Simulation summary

cubic nickel monoaluminide (110)/cubic magnesium oxide (100) by r2SCAN+rVV10 -> shortest nearest-neighbor distance across the interface 1.95 Å, interface dipole potential step ΔV 1.93 eV